DFT results

## Bi2Sb2TeS5 [Cm]
PBE+D3 results
remark: doubtful: it includes the strain energy of another functional's geometry
BiSbTe$_3$–BiSbS$_3$ mixing energy (R3m endmembers as reference): -9.024 meV/atom